DFT results

| formula | symmetry | case | method | length of lattice vector c [angstrom] | volumetric mass density [g cm⁻³] | average nearest-neighbor distance ⟨d<sub>NN</sub>⟩ [angstrom] | shortest Tl–neighbor distance in the first coordination shell [angstrom] | maximum first-shell bond length around thallium [angstrom] | avg. transverse strain ε<sub>T</sub> [%] |
|---|---|---|---|---|---|---|---|---|---|
| tetragonal TlCs<sub>4</sub>I<sub>4</sub>Cl | I4 | [100] axis strained uniaxially by +1.6% | hybrid DFT (HSE06) | 7.764 | 3.869 | 3.468 | 3.000 | 3.000 | -0.383 |